{"compound": "(111) face of silicon with one OH grafted onto each outermost silicon atom", "system": "band of the antisymmetric Si-O stretch of O bonded to two Si (one mode per cell) at the reacting site after the step O-H* + SiMe3(NMe2) → O-SiMe3* + HNMe2, 1.2 nm² cell", "method": "r²SCAN+rVV10", "remark": "not checked against measurements; an idealized termination; the product may have lower forms", "surface-normal component of the infrared intensity per cell [km/mol]": 300}
{"compound": "SiO2(101) (α-cristobalite, 4.9 single silanols/nm²)", "system": "band of the C-C stretch of CH bonded to two C and Hf (the lower in wavenumber of 2 such; 2 modes per cell) at the reacting site after the step O-H* + HfCp2Cl2 → O-Hf(C5H5)2Cl* + HCl, 1.6 nm² cell", "method": "DFT-PBEsol", "remark": "not checked against measurements; the product may have lower forms", "surface-normal component of the infrared intensity per cell [km/mol]": 1.6}